First-principles data

Within r2SCAN on r2SCAN+rVV10 geometries, a surface O atom (bonded to Ru, and to Si of the adsorbate; 0.8 Å above the adsorbate-free surface's top heavy atom) beside reacted SiHCl3 (split into Cl2Si (on O and Ru), H (on Ru) and Cl (on Ru)) on Ru(0001) surface with a 1/4 ML p(2×2) oxygen adlayer in hcp hollow sites (adsorbate coverage of 0.99 per nm²) (remark: other products may be lower) is found to have a Bader charge of O (ground state) of -1.31 e and a Bader charge of O (with the core hole, counting its charge) of -0.85 e.

Within ωB97X-D3(BJ), gaseous CH3CF=CH2⁺ (doublet, cation of: 2-fluoropropene) is found to have a zero-point energy of 1.930 eV.

The reaction [C6H5N]H* + Mo(NMe2)4 → [C6H5N]Mo(NMe2)3* + HNMe2 (Mo(NMe2)4 = tetrakis(dimethylamido)molybdenum) at a full inhibitor layer of aniline (bound by aniline → C6H6N* + ½ H2; 2.6 per nm²), less one molecule per cell, on pristine Mo(110) (lateral cell area: 1.54 nm²) was studied in rev-vdW-DF2//r2SCAN+rVV10 (remark: not checked against measurements; an unconfirmed saddle; its electronic state is in doubt), where its activation barrier (from the adsorbed state) equals 0.31 eV.

Within transition-state theory on HSE06-D3(BJ)//r2SCAN+rVV10 with a ωB97M-V cluster correction, the etch step (*Si)2(*SiH)SiBr + H2O(g) → (*Si)2SiBr(OH) + *SiH2 (H2O breaking the Si-Si dimer bond) on Si(100)-(2×1), with one H on each dimer atom (1.18 nm² cell) (remark: r2SCAN+rVV10 missed its lab check on barriers) is found to have a log10 of the rate of crossing the barrier in s⁻¹ (from the gas at 1 Torr, per free site, 25 °C) of -18.7, a log10 of the rate of crossing the barrier in s⁻¹ (from the gas at 1 Torr, per free site, 250 °C) of -9.8, a log10 of the rate of crossing the barrier in s⁻¹ (from the gas at 1 Torr, per free site, 600 °C) of -4.8, a log10 of the rate constant of crossing the barrier in s⁻¹ (from the adsorbed state, 25 °C) of -12.7 and a log10 of the rate constant of crossing the barrier in s⁻¹ (from the adsorbed state, 250 °C) of -2.4.

the aqueous cleavage of the Ge-Ge bond of GeH3-GeH3 (a cluster model of germanium) by HF2⁻ (3 further explicit waters, etchant at 1 mol/L, direct path with no adduct) was studied in ωB97M-V/C-PCM//B3LYP-D4 (remark: this method missed its lab check), where its Gibbs energy of the reactant complex relative to the separated reactants (25 °C) equals 39.6 kJ/mol, its Gibbs energy of the intermediate relative to the separated reactants (with the bond broken and a new group on the center, 25 °C) equals 145.1 kJ/mol and its Gibbs energy of the product complex relative to the separated reactants (25 °C) equals 30.0 kJ/mol.

the gas-phase dissociative ionization e⁻ + PH2(NHtBu) → PH(NHtBu)⁺ + H + 2 e⁻ was studied in ωB97M-V//ωB97X-D3(BJ) (remark: not checked against measurements), where its thermochemical threshold energy at 0 K equals 9.76 eV.

Within r2SCAN+rVV10, the reaction 1/2 Br2(g) → Br(surface) on initially bare Si0.5Ge0.5(100), with buckled dimers (p(2×2)), after adsorbing 3.3 Br per nm² (lateral cell area of 1.23 nm²) (remark: this method missed its lab check on metals; one random arrangement of the alloy) is found to have a mean reaction energy (from zero up to this coverage) of -2.26 eV and a mean reaction energy (from 1.6 per nm² up to this coverage) of -2.30 eV.

The reaction [C6H6N]* + CoCp2 → C5H5* + [C6H6N]Co(C5H5) (CoCp2 = bis(cyclopentadienyl)cobalt) at a full inhibitor layer of aniline (bound by aniline → C6H6N* + ½ H2; 5.4 per nm²) on pristine Cu(111) (surface cell area 1.48 nm², p = 10 Pa) was studied in transition-state theory on r2SCAN+rVV10 (remark: not checked against measurements; a surface atom is drawn up, over an unknown barrier; an inhibitor lifts off the surface, over an unknown barrier; from a constrained structure, not a true saddle; with estimated vibrations), where its Arrhenius activation energy of the reaction from the adsorbed state (250 °C) equals 2.89 eV, its log10 of the prefactor of the reaction from the adsorbed state in s⁻¹ (250 °C) equals 11.2, its log10 of the rate constant of the reaction from the adsorbed state in s⁻¹ (250 °C) equals -16.6 and its log10 of the reaction probability per collision (250 °C) equals -28.6.

SiH4 adsorbed on Si-terminated TiSi(210) (axes b < c < a) was studied in r2SCAN+rVV10//rev-vdW-DF2 (remark: the same calculation in rev-vdW-DF2 missed its lab check on binding energies), where its harmonic free energy of adsorption at 10 Pa (200 °C) equals -0.01 eV, its harmonic free energy of adsorption at 10 Pa (300 °C) equals 0.23 eV and its harmonic free energy of adsorption at 10 Pa (400 °C) equals 0.47 eV.

A surface Ga atom (bonded to 5 O; 4.4 Å below the adsorbate-free surface's top heavy atom) beside the adsorbed product of the step O-AlMeCl* + H2O → O-AlCl(OH)* + CH4 (earlier: AlMe2Cl monomer binds at O-H and loses Me as CH4) on amorphous InGaZnO<sub>4</sub> with 6.9 OH groups/nm² (adsorbate coverage of 0.86 per nm²) was studied in r2SCAN ΔSCF on r2SCAN+rVV10 geometries (remark: its lab check passed, but had no case like this; one small patch, and a learned potential made the glass; the surface is metastable, as it has a lower form; its calibration, in a metal, may not carry over; the product may have lower forms), where its core-level Ga 2p3/2 binding energy (from the vacuum level of the adsorbate-free surface, calibrated to one measured line) equals 1121.98 eV.

Within BEEF-vdW on rescaled rev-vdW-DF2 geometries, O in place of one Si atom in the top plane of the Co/Si-terminated CoSi(100) surface (O relaxes off the site) (remark: the same calculation in rev-vdW-DF2 missed its lab check on pure metals) is found to have a segregation energy (from the like site 4.4 Å deep, negative if this site is favored) of -1.98 eV.

Within harmonic transition-state theory on r2SCAN+rVV10//rev-vdW-DF2, the reaction Al(CH3)* → Al* + CH3* on Al-terminated Al3Ti(110) (remark: the same calculation in rev-vdW-DF2 missed its lab check on barriers) is found to have a log10 of the forward rate constant in s⁻¹ (200 °C) of -1.3, a log10 of the forward rate constant in s⁻¹ (300 °C) of 1.1, a log10 of the forward rate constant in s⁻¹ (400 °C) of 2.7 and a log10 of the backward rate constant in s⁻¹ (300 °C, per site at unit coverages) of 6.8.

Within r2SCAN+rVV10, one Rh atom on free-standing intact monolayer h-BN under 6% biaxial tension (adsorbed state, relaxed) (remark: this method missed its lab check) is found to have a distance from the sheet's mid-plane of 1.85 Å.

Within B2GP-PLYP-D3(BJ)//ωB97X-D3(BJ), gaseous W(PF3)2 (name: bis(trifluorophosphine)tungsten) (remark: not checked against measurements; a ground state's spin is unsure) is found to have an adiabatic ionization energy of 7.25 eV.

Within PBEsol on rescaled r2SCAN geometries, a freestanding 2.37-nm-thick (111)-oriented thin film of cubic Ag (Fm-3m) (10 ML, T = 300 K, I ∥ [1-21]) (remark: not checked against measurements) is found to have a ballistic conductance per width of 25.9 G₀/nm, a ballistic conductance per cross-sectional area of 0.857 ×10¹⁵ S/m², a ratio to the bulk's ballistic conductance per area of 0.968 and a ratio to the bulk's conductivity (at the same constant relaxation time) of 0.945.

Within scalar-relativistic LDA, an isolated pair of neutral K and Kr atoms (lowest electronic state found, head-on collision, by centre-of-mass energy) (remark: not checked against measurements) is found to have a distance of closest approach (at 1 eV) of 2.422 Å, a distance of closest approach (at 3 eV) of 2.133 Å, a distance of closest approach (at 10 eV) of 1.788 Å, a distance of closest approach (at 30 eV) of 1.448 Å, a distance of closest approach (at 100 eV) of 1.081 Å and a distance of closest approach (at 300 eV) of 0.800 Å.

Within PBE0-D3(BJ), gaseous Hf(SiMe3)4 is found to have a Hf-Si distance (centre to ligand) of 2.736 Å, an intrinsic atomic orbital charge on the central Hf of 0.99 e and a Bader charge on the central Hf of 1.64 e.

As on C's site next to N on C's site in C (Fd-3m) (in its lowest form at each charge) was studied in HSE06 (remark: the pair may not be bound), where its change in formation energy at a hydrostatic volume change of -1.5% (charge +2, Fermi level at the valence band top) equals 474 meV, its change in formation energy at a hydrostatic volume change of +1.5% (charge +2, Fermi level at the valence band top) equals -461 meV, its change in formation energy at -2% biaxial strain in the (001) plane in the most favourable orientation (charge +2, Fermi level at the valence band top) equals 1405 meV, its change in formation energy at +2% biaxial strain in the (001) plane in the most favourable orientation (charge +2, Fermi level at the valence band top) equals -571 meV, its change in formation energy at -1% strain under uniaxial stress along [110] in the most favourable orientation (charge +2, Fermi level at the valence band top) equals 366 meV and its change in formation energy at +1% strain under uniaxial stress along [110] in the most favourable orientation (charge +2, Fermi level at the valence band top) equals -155 meV.

a free pair of neutral arsenic and yttrium atoms (unrestricted formalism, lowest electronic state obtained) was studied in scalar-relativistic r2SCAN, where its expectation value of S² (0.3 Å apart) equals 0.00, its expectation value of S² (0.35 Å apart) equals 0.00, its expectation value of S² (0.4 Å apart) equals 0.00, its expectation value of S² (0.45 Å apart) equals 0.00, its expectation value of S² (0.5 Å apart) equals 0.00 and its expectation value of S² (0.6 Å apart) equals 2.01.

Within DD-r2SCAN, a Pt<sub>Ga</sub> center in hexagonal GaN (spin magnetic moments of 2 and 1 μB in charge states -1 and -2, respectively) (remark: the carrier changes its orbital on the way; such barriers missed their lab check, and real ones can be far lower) is found to have a classical capture barrier from the configuration-coordinate curves (electron capture at charge -1) of 0.07 eV, a Marcus capture barrier (electron capture at charge -1) of 0.06 eV and a Marcus capture barrier (hole capture at charge -2) of 1.98 eV.

Within ωB97M-V//ωB97X-D3(BJ), the gas-phase reaction e + RuBr(CO)<sub>4</sub> → CO⁺ + RuBr(CO)<sub>3</sub> + 2e (remark: not checked against measurements) is found to have a thermochemical threshold energy at 0 K of 15.13 eV.

Within HSE06 on r2SCAN geometries, a Zn atom (bonded to 4 O; 3.37 Å from the defect) at interstitial H (charge -1; as H on metal; nearest metals Ga at 1.6 Å, Zn at 2.1 Å, In at 3.1 Å, Zn at 3.2 Å and In at 3.3 Å) in amorphous InGaZnO_x (In/Ga/Zn molar ratio 3/1/2) (remark: such values missed their lab check; a learned potential made the glass; usually not the lowest form at this charge; includes a lasting rearrangement of the glass) is found to have a quadrupole coupling C_Q of ⁶⁷Zn of 13.5 MHz.

Within HSE06-D3(BJ) on r2SCAN+rVV10 geometries, a Janus MoSSe monolayer (S-Mo-Se, Se facing up) on a single MoSe<sub>2</sub> layer in AbA CbC registry (stacking order: bottom → top, anions: uppercase, in-plane lattices: strained to match) (remark: not checked against measurements; sensitive to the layer spacing, which this method didn't relax) is found to have an energy relative to AbA BaB stacking of 16.95 meV per unit cell.

Within r2SCAN+rVV10 on rescaled rev-vdW-DF2 geometries, inward diffusion of O at the ferromagnetic Ni(111) surface (2.1 × 10¹⁴ O atoms/cm², migration from the most favorable site no deeper than 2.15 Å to the most favorable one 2.15–4.3 Å deep) is found to have an overall barrier (without zero-point energy) of 1.65 eV.